First-principles data

1. theta-Al2O3 [C2/m], F on O's site next to Mg on Al's site, charge -1, spin 1/2, on the O site with 3 Al at a mean 1.83 Å and the Al site with 6 O at a mean 1.93 Å, about C1 symmetry, nucleus: Mg with 5 O at 1.97 to 2.16 Å and 1 F at 2.14 Å, part of the defect, 3.23 Å from the atom with the most spin: HSE (remark: this charge is never the stable one) ²⁵Mg quadrupolar coupling constant CQ 11.1 MHz, electric field gradient asymmetry parameter 0.47, N↑ − N↓ in the atom's Voronoi cell 0.024 electrons, atomic s spin population ρs (PAW sphere) 0.001 electrons, atomic p spin population ρp (PAW sphere) 0.001 electrons, d contribution to the site's PAW-sphere spin magnetisation 0.001 electrons
2. fluorinated monoclinic HfO2(-111), with 18.3 F per nm², Hf atom (bonded to 3 N and 5 C, and to F of the surface) of intact adsorbed HfCp(NMe2)3, coverage 0.76 per nm²: HSE06 ΔSCF on r²SCAN+rVV10 geometries (remark: its lab check passed, but had no case like this; the surface is metastable, as it has a lower form; its calibration, in a metal, may not carry over; a bond of the surface opens; less sure for a transition metal in a compound) Hf 4f7/2 core ionization energy (relative to the vacuum level of the surface with no adsorbate, calibrated using one experimental peak) 22.55 eV
3. ZnO (zinc monoxide), N-S pair (N_{O}–S_{O}), charge 0, spin 1/2, about Cs symmetry, nucleus: Zn with 2 O at 1.95 Å, 1 N at 1.98 Å and 1 S at 2.26 Å, 1.98 Å from the atom with the most spin: HSE quadrupole coupling constant of ⁶⁷Zn 17.6 MHz, electric field gradient asymmetry parameter 0.71, N↑ − N↓ in the atom's Voronoi cell 0.036 electrons, atomic s spin population ρs (PAW sphere) -0.004 electrons, atomic p spin population ρp (PAW sphere) 0.017 electrons, d contribution to the site's PAW-sphere spin magnetisation 0.029 electrons
4. near-interface O vacancy in a-SiO₂/β-Ga₂O₃(-201), 6.1 Å into the β-Ga2O3 from interface 2, at a site bonded to 4 Ga, Fermi level at the VBM of β-Ga2O3, against O2 molecules: HSE (remark: one site in one model; not checked against measurements) ΔEf, charge state +1 1.79 eV, ΔEf, charge state 0 4.38 eV